Computed values

| compound | space group | theory | result |
|---|---|---|---|
| intermetallic Lu₂YAl₃ | P3̄m1 | r2SCAN meta-GGA | V/N 22.0 Å³/atom |
| cesium cobalt fluoride (CsCoF₄) | P6̄2m | r2SCAN+U | highest magnetic moment on any atom 3.08 Bohr magnetons; spontaneous magnetization 0.00 T; magnetic energy difference ΔE = E_other − E_FM (lowest-energy other order) -94 meV per magnetic atom |
| intermetallic KCd₄Tl | Cmmm | r2SCAN meta-GGA | density ρ 6.93 g cm⁻³; energy above the convex hull of competing phases 57 meV atom⁻¹; cohesive energy (E_coh) 1.27 eV per atom; DOS at the Fermi level 0.42 per eV per atom |
| NiTeO₄ | P2/c | r2SCAN meta-GGA | highest magnetic moment on any atom 1.65 Bohr magnetons; spontaneous magnetization 0.00 T; magnetic energy difference ΔE = E_other − E_FM (lowest-energy other order) -14 meV per magnetic atom |